1. Co5Ni6Pd [Cmmm]: DFT-r2SCAN volume 11.0 Å³/atom
2. AgB4FO6 [C2]: DFT-r2SCAN electron mass (along b) 0.67 m_e, electron mass (at 15° from the normal to the ab plane) 0.68 m_e, electron mass (at 15° from a) 0.77 m_e